DFT results

Task: estimate the DFT-PBEsol result for the (110) surface of V2CrFe [P4/mmm] (6.0 Å film) (remark: doubtful).
Answer: WF 4.8 eV

Q: What does DFT-PBE give for a (110)-oriented surface of Al₂NiCo [#123] (8.2 Å film)?
A: The WF is 4.8 eV.

Q: What does WC give for the (100) surface of WAs2 [C2/m] (8.0 Å film)?
A: The WF is 4.7 eV.

Task: estimate the DFT (LDA) result for a (100)-oriented surface of Ni₂B [#140] (9.9 Å film).
Answer: WF 4.7 eV

Q: What does DFT-PBEsol give for chlorine incorporated on the sulfur sublattice (Cl_{S}) (next to 1 Nb and 2 W) in a sheet of W₂NbS₆ (1 in 30) (remark: doubtful)?
A: The WF is 5.8 eV.

Task: estimate the rev-vdW-DF2 result for the (110) surface of WGeSi [I4mm] (11.5 Å film).
Answer: WF 4.6 eV

Task: estimate the DFT-PBEsol result for the (11-20) surface of FeCoNi [P3m1] (6.1 Å film).
Answer: WF 4.4 eV

Task: estimate the DFT (r2SCAN) result for the (11-20) surface of HfMoN2 [P-6m2] (4.4 Å film).
Answer: WF 3.9 eV

Task: estimate the DFT-PBE result for the (010) surface of FeAs2 [Pnnm] (8.8 Å film) (remark: doubtful).
Answer: WF 4.8 eV

Q: What does AM05 give for a (11-20) film of TiS (about 11 Å thick)?
A: The WF is 3.5 eV.

Task: estimate the DFT-PBEsol result for a (001)-oriented surface of FeAs₄ [#15] (14.8 Å film) (remark: doubtful).
Answer: WF 4.9 eV

Q: What does DFT-PBEsol give for a (112̄0)-oriented surface of Hf₄CN₃ [#166] (8.0 Å film)?
A: The WF is 3.4 eV.